First-principles data

With transition-state theory on optB88-vdW//r2SCAN+rVV10, we obtain for the reaction N-H* + HfCp(OMe)3 → N-Hf(C5H5)(OMe)2* + MeOH (HfCp(OMe)3 = (cyclopentadienyl)trimethoxohafnium) at a full inhibitor layer of acetylacetone (enol) (bound by Hacac + NH2* → C5H7O2* + NH3; 3.4 per nm²) on amorphous Si3N4 with 4.3 NH2 and 4.3 NH per nm² (1.16 nm² cell, gas at 10 Pa) (remark: not checked against measurements; from a constrained structure, not a true saddle; its edge-sharing tetrahedra may be unusually reactive; one patch of a glass that a learned potential made; the slab has a lower form; with estimated vibrations) a common logarithm of the forward reaction rate coefficient (per second, from the adsorbed state) at 250 °C of -35.3.